DFT results

compound  space group  case  functional  electron effective mass [m_e]
SiGeO4  I-4  +1.8% shear strain between [100] and [001]  DFT-PBEsol  0.55
orthorhombic BiLi2SbS2Cl4  Amm2, No. 38  -  DFT (r2SCAN)  0.40
baddeleyite (ZrO2)  -  sheared by +2.25% between the [100] and [010] axes  mBJ  1.84
rhombohedral HfLu2SrO6  R-3, No. 148  +2% biaxial (0001) strain at constant perpendicular cell length  DFT (r2SCAN)  0.45